Calculated properties

Task: estimate the r2SCAN+rVV10 result for ZrTe4 [P4/mcc].
Answer: formation energy -0.66 eV per atom

Task: estimate the r2SCAN+rVV10 result for Sn2S3 [P2_1/m] (temp. 300 K).
Answer: lattice thermal conductivity within one 100 nm grain (a) 0.77 W/(m K), lattice thermal conductivity within one 100 nm grain (b) 3.3 W/(m K) and lattice thermal conductivity within one 100 nm grain (c) 0.99 W/(m K)

Task: estimate the r2SCAN+rVV10 result for LaPdBi [F-43m] (at 600 K).
Answer: lattice thermal conductivity 1.4 W/(m K), isotopically pure lattice thermal conductivity 1.4 W/(m K), lattice thermal conductivity in 100 nm grains 1.2 W/(m K), lattice thermal diffusivity 0.95 mm²/s, isochoric heat capacity 1.51 MJ/(m³ K) and heat capacity weighted anharmonic linewidth percent of frequency 3.1

Task: estimate the r2SCAN + spin-orbit coupling result for p-type transport in RhYTe [F-43m] (remark: The undoped crystal's own electrons and holes change the coefficient by 10 μV/K or more up to 10¹⁹ per cm³ at 900 K, and the second set's often at heavier doping and lower temperature too. Those values hang on the gap, and on giving electrons and holes the same relaxation time. r2SCAN usually makes a gap too narrow. HSE06 gives these bands a gap of 0.79 eV).
Answer: Seebeck coefficient at 900 K (doping 1e+18 per cm³) 201 μV/K, Seebeck coefficient at 900 K (doping 1e+19 per cm³) 358 μV/K, Seebeck coefficient at 900 K (doping 1e+20 per cm³) 201 μV/K and Seebeck coefficient at 900 K (doping 1e+21 per cm³) 90 μV/K